First-principles data

Zn segregated at the Σ5 (210)[001] symmetric tilt grain boundary in fcc Cu, segregation site: most open Cu, boundary area per solute atom = 0.86 nm² / r2SCAN (remark: this method missed its lab check) / energy of the segregated solute minus that of the solute on a substitutional site in bulk Cu: -0.16 eV